wurtzite AlN [P63mc], Ni_Al defect, charge -1, spin 1, about Cs symmetry, nucleus: Al with 4 N at 1.89 to 1.90 Å, 4.95 Å from the atom with the most spin
functional: PBEsol on HSE06 geometries
²⁷Al nuclear quadrupole coupling constant (NQCC): 0.67 MHz
N↑ − N↓ in the atom's Voronoi cell: 0.002 electrons

alpha-Al2O3, Mg_Al-Y_Al complex, charge 0, spin 1/2, about C1 symmetry, nucleus: Al with 6 O at 1.80 to 1.99 Å, 1.97 Å from the atom with the most spin
functional: HSE06 hybrid DFT
remark: the sign means little, as η is near 1
²⁷Al nuclear quadrupole coupling constant (NQCC): 3.84 MHz
electric field gradient asymmetry parameter: 0.96

argutite (GeO2), Al_Ge-N_O complex, charge +1, spin 1/2, about C1 symmetry, nucleus: Al with 5 O at 1.76 to 1.97 Å and 1 N at 1.89 Å, part of the defect, 1.89 Å from the atom with the most spin
functional: HSE06 hybrid DFT
remark: this charge is never the stable one
²⁷Al nuclear quadrupole coupling constant (NQCC): 6.39 MHz
electric field gradient asymmetry parameter: 0.89
N↑ − N↓ in the atom's Voronoi cell: 0.000 electrons
atomic s spin population ρ_s (PAW sphere): -0.002 electrons
local p-channel spin population (PAW-sphere projection): -0.001 electrons
d contribution to the site's PAW-sphere spin magnetisation: 0.001 electrons